With PBE+D3(BJ), we obtain for Ga2In2S3Se (#156) a lattice parameter a of 3.760 Å and a length of lattice vector c of 16.03 Å.